Computed values

Task: estimate the transition-state theory on r2SCAN+rVV10 result for MoCl5 adsorbed on a full inhibitor layer of aniline (bound by aniline + OH* → C6H6N* + H2O; 3.9 per nm²) on a-Ta2O5 slab with 4.7 surface OH per nm² (surface cell area 1.27 nm²) (remark: not checked against measurements; its electronic state is in doubt; one patch of a glass that a learned potential made; the adsorbed precursor is ionized, so this holds only at about one per cell; the slab has a lower form; with estimated vibrations).
Answer: Arrhenius activation energy for molecular desorption (400 °C) 0.78 eV, log10 of the pre-exponential factor for molecular desorption in s⁻¹ at 400 °C 16.4, log10 k_des (k_des in s⁻¹) for desorption of the intact molecule at 250 °C 8.8, log10 k_des (k_des in s⁻¹) for desorption of the intact molecule at 400 °C 10.5 and log10 k_des (k_des in s⁻¹) for desorption of the intact molecule at 550 °C 11.6

Q: What does r2SCAN-D4//ωB97X-D3(BJ) give for the gas-phase ion-pair formation e⁻ + NEt2 → CH3CHNCH2CH3⁺ + H⁻ + e⁻ (parent molecule: diethylaminyl radical) (remark: not checked against measurements)?
A: The thermodynamic threshold energy at 0 K is 9.01 eV.

Q: What does DFT-r2SCAN give for a substrate-free layer, 1.38 nm thick, parallel to the (111) plane of Al (Fm-3m) (6 ML thick) (remark: this method missed its lab check on elements' work functions)?
A: The WF is 4.07 eV.

Task: estimate the HSE06 on r2SCAN geometries result for a Zn atom (bonded to 4 O; 3.16 Å from the defect) at an O vacancy (charge +2; the missing O was bonded to 2 In and 2 Zn; nearest metals In at 1.8 Å, Zn at 2.2 Å, Zn at 2.5 Å, In at 2.9 Å and Zn at 3.2 Å) in amorphous In-Zn oxide (In:Zn = 1:5) (remark: such values missed their lab check; a learned potential made the glass).
Answer: C_Q(⁶⁷Zn) 17.0 MHz